Simulation summary

When triclinic Sn2SiGeO8 (space group P1, triclinic) is calculated with MACE-MPA-0 (machine-learned potential), the θD^el is 266.1 K. When orthorhombic CdZnSiO4 (space group Imma, orthorhombic) is calculated with MACE-MPA-0 (machine-learned potential), the θD^el is 440.1 K. We ran SevenNet-0+D3(BJ) (machine-learned potential) on ZnCdGeSiO6 (space group R3) and found that its θD^el is 447.4 K. When rhombohedral Mn2Fe3Co3 (space group R-3m, rhombohedral) is calculated with MEAM (force field), the θD^el is 424.6 K. When GaBP2 (space group P3m1) is calculated with DFT-PBEsol, the θD^el is 610.7 K. Experimentally, SiC (F-43m) has a Debye temperature of 1200 K (3C, 300 K). When zinc-blende silicon carbide is calculated with GFN1-xTB (tight binding), the θD^el is 1002 K. We ran DFT-PBEsol on hexagonal TiRe2 (space group P6_3/mmc, hexagonal) and found that its θD^el is 297.1 K. When monoclinic ScGa2AlN4 (space group P2/m, monoclinic) is calculated with DFT-PBEsol, the θD^el is 751.2 K. When Hf3ZrN4 (space group C2/m) is calculated with DFT-PBEsol, the θD^el is 540.0 K. We ran DFT-PBEsol on trigonal TaNbN (space group P3m1, trigonal) and found that its θD^el is 464.4 K. We ran MACE-MPA-0 (machine-learned potential) on orthorhombic SnPb3CGe3 (space group Amm2, orthorhombic) and found that its θD^el is 169.5 K. We ran PET-MAD-S 1.6 (machine-learned potential) on Cs2CdHgCl6 (space group Fm-3m) and found that its θD^el is 177.2 K.